First-principles data

| crystal | symmetry | system | functional | remark | result |
|---|---|---|---|---|---|
| hexagonal NaSbSn | P6$_{3}$mc | neutral tin monovacancy, supercell of 24 atoms | PBEsol | doubtful: the moment doesn't fit the electron count, so bands are partly filled on this k-mesh | calculated highest occupied to lowest unoccupied eigenvalue gap 0.000 eV |
| ZrGeTe4 | Cmc21 | neutral Ge-on-Zr antisite, 36-atom cell | HSE06 | - | calculated highest occupied to lowest unoccupied eigenvalue gap 0.381 eV |
| monoclinic Ge$_{2}$LiN$_{6}$NaSi$_{2}$ | Cm | nitrogen-site carbon (next to 2 Ge), 5.56% C-doped | HSE06@PBE | - | calculated highest occupied to lowest unoccupied eigenvalue gap 2.251 eV; total magnetic moment per cell 1 μ_B; highest spin magnetic moment among all atomic sites 0.233 μ_B |
| graphite (carbon) | P6$_{3}$/mmc | neutral interstitial fluorine, supercell of 48 atoms | HSE06 | - | calculated highest occupied to lowest unoccupied eigenvalue gap 0.000 eV |
| triclinic Ge$_{4}$SiSn | P1 | tin-site bismuth, substitution level 1/6 | PBE+D3 | - | calculated highest occupied to lowest unoccupied eigenvalue gap 0.000 eV |
| orthorhombic Ge$_{3}$Si | Pmn2$_{1}$ | silicon-site boron, substitution level 1/8 | PBE | - | calculated highest occupied to lowest unoccupied eigenvalue gap 0.000 eV |
| sylvanite AgAuTe$_{4}$ | - | neutral silver on the gold site, supercell of 24 atoms | PBE | - | calculated highest occupied to lowest unoccupied eigenvalue gap 0.000 eV |
| PbCl2-type thorium disulfide | Pnma | sulfur-site arsenic (12-fold site), substitution level 1/16 | r2SCAN+D3(BJ) | - | calculated highest occupied to lowest unoccupied eigenvalue gap 0.000 eV |